When Cmc2_1 Mg2PN3(100) with a F-43m AlSb(110) overlayer is calculated with r2SCAN+rVV10 with HSE06 band edges, the band offset VBM(AlSb) − VBM(Mg2PN3) is 1.85 eV and the band offset CBM(AlSb) − CBM(Mg2PN3) is -1.75 eV.
We ran r2SCAN+rVV10 on the interface between Ag(001) and LaInO3(010) and found that its metal–substrate distance is 1.53 angstrom.